formula  symmetry  experimental value  functional  result
Mg4CuAg3Sb4  I-4c2  -  DFT-HSE06  computed least direct gap 0.73 eV
P4Se3  P21/m  -  DFT-HSE06  computed least direct gap 2.65 eV
Al2O3 (aluminum(III) oxide)  Cm  Al2O3 (hR10, R-3c): band gap 8.7 eV (ceramic, >99% purity)  DFT-HSE06  computed least direct gap 5.58 eV
chalcopyrite zinc silicon diarsenide  -  smallest direct gap 2.12 eV (chalcopyrite, 300 K, A transition, pseudodirect material), band gap 1.74 eV, density 4.7 g/cm³ (chalcopyrite)  r2SCANh  computed least direct gap 1.86 eV; computed band gap with spin-orbit coupling 1.80 eV; density 4.72 g/cm³; energy above competing phases -109 meV/atom
K5CuO2(O2)  P2_12_12_1  -  r2SCAN+U  computed least direct gap 1.73 eV
CsIr5S8  C2/m  -  DFT-HSE06  computed least direct gap 1.76 eV
GaGeAs  P3m1  -  DFT-HSE06  computed least direct gap 0.88 eV
Cd2Sn2AsP3  C2  -  DFT-HSE06  computed least direct gap 0.97 eV
BeAl2SnAs4  I-42m  -  DFT-HSE06  computed least direct gap 1.81 eV; density 4.44 g/cm³; energy above competing phases 3 meV/atom
LaAsO4  I41/amd  -  DFT-HSE06  computed least direct gap 6.13 eV
GaAsO4  P21/c  -  DFT-HSE06  computed least direct gap 3.14 eV
GeSiAs2  Cm  -  r2SCAN+rVV10  computed least direct gap 1.12 eV